Calculated properties

formula, symmetry, system, method, remark, result
ErGa3, Pm-3m, -, DFT-r2SCAN, -, bulk resistivity at room temperature 14.5 μΩ-cm
LiCaO, P42/mmc, -, "r²SCAN, for the best-conducting or the mean polarisation", -, energy ħω_pl of the lowest plasma resonance (highest-conductivity or mean polarisation) 1.02 eV
Pd5HgS, P4/mmm, -, DFT-r2SCAN, -, volume per atom 15.9 Å^3/atom
NaCaHgBi, F-43m, -, r²SCAN+rVV10, -, ΔE_f -0.67 eV per atom
Pm2GeO5, P21/c, temperature: 300, Boltzmann equation in the hybrid HSE06, -, "HSE06 lattice thermal conductivity κ_lat at 300 K, averaged over x, y and z 2.17 W/(m K); phonon thermal conductivity κ_ph in the direction where it is lowest, from the Boltzmann equation with HSE06 at 300 K 1.66 W/(m K); κ_L,max/κ_L,min at 300 K (HSE06, BTE) 1.52; mean relative phonon linewidth at 300 K (HSE06) 2.8 %; wave-like tunneling fraction of κ_L at 300 K from the Boltzmann transport equation with HSE06 21.90 %"
Cu2ZrTe3, C2/m, -, DFT-HSE06, -, theoretical band gap 0.29 eV
Be3SiAs2Se2, Pmc21, -, DFT-r2SCAN, -, "aa component of the lattice thermal conductivity tensor at 300 K (BTE with r2SCAN force constants) 78.16 W/(m K); b-axis κ_l at T = 300 K obtained by solving the BTE with the r²SCAN functional 39.64 W/(m K); c-axis κ_lat at 300 K from first-principles Boltzmann transport (r²SCAN) 66.64 W/(m K); mean free path above which phonons carry half of the heat at 300 K (Boltzmann transport, r²SCAN) 148.4 nm; direction-averaged phonon thermal conductivity of the isotopically pure crystal at 300 K from the Boltzmann transport equation with r2SCAN 87.67 W/(m K); proportion of heat-carrying phonon scattering due to four-phonon interactions in an r2SCAN BTE calculation at 300 K 8.4 %"
CdB4N4, P-6m2, -, DFT-r2SCAN, -, ΔE_f -1.19 eV per atom
Ca2BiTaO6, P21, -, DFT-r2SCAN, -, volume per atom 13.5 Å^3/atom
Rb4O(1 1 2) surface, I4/mmm, -, r²SCAN+rVV10, -, vacuum work function 1.91 eV
Zn2TeS, I-42d, -, r²SCANh, -, total magnetic moment per atom 0.00 μB/atom
Dy2WO6(4 2 -1) surface, C2/c, -, DFT-r2SCAN, -, surface energy γ 0.97 J/m²
Mg2BeSi3P6, I-42d, -, DFT-r2SCAN, -, modulus of elasticity in shear 45 GPa; elastic modulus (E) 116 GPa
ScBe2, P6/mmm, -, DFT-r2SCAN, -, ΔE_f -0.05 eV per atom
Cu3Au3Nb2Se8, R3m, "temperature: 600, bands: hse06, carriers: holes, doping: 19", "strained cells' levels (r²SCAN, without spin-orbit coupling)", -, valence-band deformation potential 1.0 eV
Cu3Pd2PtO6, Pmna, -, DFT-r2SCAN, -, volume per atom 11.6 Å^3/atom
BeInCl2, P-4m2, -, DFT-r2SCAN, -, total magnetic moment per atom 0.00 μB/atom
Os4Al4Ge3, P-4c2, -, DFT-r2SCAN, -, total magnetic moment per atom 0.00 μB/atom
Ti3Ag7C2(0001) surface, P-3m1, -, DFT-r2SCAN, -, surface energy γ 0.87 J/m²
Cd4Sb4AsP3, C2, -, DFT-r2SCAN, -, total magnetic moment per atom 0.00 μB/atom
CsRb3Ir4Ta4O24, C2, -, DFT-HSE06, -, theoretical minimum direct energy gap 1.70 eV
TiOsP, P-62m, (11-21) surface, r²SCAN+rVV10, -, surface energy γ 1.99 J/m²
HgAs2(1 1 0) surface, Pna21, -, DFT-r2SCAN, -, ionization potential (IP) 4.85 eV
Sn3Ta4O13, R3m, -, G0W0@r²SCAN (with r²SCAN's spin-orbit coupling added), -, "theoretical min. direct gap (G0W0, incl. SOC) 4.06 eV; theoretical difference between the direct and fundamental band gaps (G0W0+SOC) 0.04 eV"
TbPbSn2, P4/mmm, -, r²SCAN+rVV10, 4f moments left out, total magnetic moment per atom 0.00 μB/atom
Ba4ZrSb4, P-1, -, DFT-HSE06, -, theoretical minimum direct energy gap 1.35 eV
La2BiTh2O3NTe, Pm, -, DFT-HSE06, -, theoretical minimum direct energy gap 0.97 eV; ρ 8.62 g cm⁻³; energy above the convex hull of competing phases 55 meV per atom
InAl3As4, Pmn21, (100) surface, r²SCAN+rVV10, -, surface energy γ 0.82 J/m²
BaPt3Zn2, Cmmm, -, optB86b-vdW, -, volume per atom 19.1 Å^3/atom
BiMgCdAlTe2, P63mc, -, "G0W0@r²SCAN, with spin-orbit coupling where it matters, at 300 K", -, G0W0 hole density-of-states effective mass 0.33 m_e
SnReO3, R-3, -, DFT-HSE06, -, theoretical minimum direct energy gap 0.77 eV
MgHfO2, P63/mmc, -, DFT-PBEsol, -, volume per atom 10.5 Å^3/atom